Simulation summary

La₂Bi₂Ti₃O₁₂ [No. 139] by r²SCAN -> volume 13 Å³/atom
FeNi₂Pt₃ [No. 65] by r²SCAN -> volume 13 Å³/atom
Y4Ge7 [C2221] by r²SCAN -> volume 21 Å³/atom
CmBr₂ [No. 194] by r2SCAN+rVV10 -> volume 30 Å³/atom